{"compound": "Ba2LaO6Ta", "space_group": "R-3", "system": "+2.4% biaxial strain in the (10-10) plane", "method": "B1WC", "calculated smallest valence-to-conduction band gap at the same k-point [eV]": 4.998}
{"compound": "B3KS5", "space_group": "P1", "method": "r²SCAN+SOC", "calculated smallest valence-to-conduction band gap at the same k-point [eV]": 2.932}
{"compound": "CaGeTe2", "space_group": "P4/mmm", "method": "PBEsol", "calculated smallest valence-to-conduction band gap at the same k-point [eV]": 0.769}
{"compound": "Hg2Pb3S6Zn", "space_group": "P3m1", "method": "HISS+SOC", "calculated smallest valence-to-conduction band gap at the same k-point [eV]": 1.424, "hole conductivity effective mass (directional harmonic mean) [m_0]": 0.354}
{"compound": "K2O4PbZn", "space_group": "P2/m", "system": "on the lattice of K2CdPbO4", "method": "LDA", "calculated smallest valence-to-conduction band gap at the same k-point [eV]": 0.893}
{"compound": "Cd2S3SeZn2", "space_group": "Pmm2", "method": "HSE06", "calculated smallest valence-to-conduction band gap at the same k-point [eV]": 2.225}
{"compound": "HfO8Si2Ti", "space_group": "C222", "method": "PBEsol", "calculated smallest valence-to-conduction band gap at the same k-point [eV]": 2.512}
{"compound": "InSc3SeTe5", "space_group": "R3m", "method": "sX-LDA", "calculated smallest valence-to-conduction band gap at the same k-point [eV]": 1.351}
{"compound": "Al2As2In3P3", "space_group": "Imm2", "method": "B3PW91", "calculated smallest valence-to-conduction band gap at the same k-point [eV]": 1.905}
{"compound": "BrCs2KO", "space_group": "P4/mmm", "method": "HSE06", "calculated smallest valence-to-conduction band gap at the same k-point [eV]": 1.532}
{"compound": "PtS6TiZr", "space_group": "P3m1", "method": "rVV10", "calculated smallest valence-to-conduction band gap at the same k-point [eV]": 0.253}
{"compound": "LiSTl", "space_group": "P4/nmm", "method": "HSE06", "calculated smallest valence-to-conduction band gap at the same k-point [eV]": 1.975}
{"compound": "CdS2SeZn2", "space_group": "Imm2", "method": "HSE06", "calculated smallest valence-to-conduction band gap at the same k-point [eV]": 2.302}
{"compound": "CdS", "space_group": "P42/mnm", "system": "-1.2% uniaxial strain along [110]", "method": "GW (G₀W₀@HSE06)", "calculated smallest valence-to-conduction band gap at the same k-point [eV]": 2.579, "measured": "unstrained CdS (P63mc): band gap = 2.42 eV (bulk)"}
{"compound": "CsH2I", "space_group": "Pmmn", "method": "r²SCAN+D4", "calculated smallest valence-to-conduction band gap at the same k-point [eV]": 4.858}
{"compound": "CdF6He2Hf", "space_group": "Fm-3m", "system": "on the lattice of CdHe2TiF6", "method": "r²SCAN", "calculated smallest valence-to-conduction band gap at the same k-point [eV]": 8.092}